- polar orthorhombic (Pca21) ZrO2 with Mg on 3.12% of the cation sites and compensating vacancies on 1.56% of the O sites, (001)-oriented film at +2% epitaxial strain, biaxial, one Zr31MgO63 special quasirandom structure, uniform switching through the Pbcm phase, oxygen ions passing through the cation planes: DFT-LDA (remark: the same calculation in r2SCAN+rVV10 missed its lab check; real films switch at far lower fields) homogeneous-switching coercive field from the path's steepest slope, forward 13.5 MV/cm, backward intrinsic coercive field (maximum-slope estimate from the switching path) 13.5 MV/cm
- wurtzite ZnO, stress-free, uniform polarization reversal through the layered hexagonal structure: r2SCAN meta-GGA (remark: the same calculation in r2SCAN+rVV10 missed its lab check; real films switch at far lower fields) homogeneous-switching coercive field from the path's steepest slope, forward 19.4 MV/cm, backward intrinsic coercive field (maximum-slope estimate from the switching path) 19.4 MV/cm
- wurtzite Al0.67Sc0.33N alloyed with Ga at 16.7% of the cation sites, (0001) epitaxial film, biaxial strain of -1%, alloy modelled by one Al24Sc16Ga8N48 SQS, spatially uniform P reversal passing through hexagonal BN-like layers: r2SCAN meta-GGA (remark: the same calculation in r2SCAN+rVV10 missed its lab check; real films switch at far lower fields) homogeneous-switching coercive field from the path's steepest slope, forward 27.8 MV/cm, backward intrinsic coercive field (maximum-slope estimate from the switching path) 27.9 MV/cm
- polar Pca2₁ phase of ZrO2 with 3.12 cat.% Nb and N on 1.56% of anion sites, zero external stress, single Zr31NbO63N SQS cell, concerted ferroelectric switching via tetragonal geometry: r2SCAN+rVV10 (remark: this method missed its lab check; real films switch at far lower fields) homogeneous-switching coercive field from the path's steepest slope, forward 10.0 MV/cm, backward intrinsic coercive field (maximum-slope estimate from the switching path) 10.6 MV/cm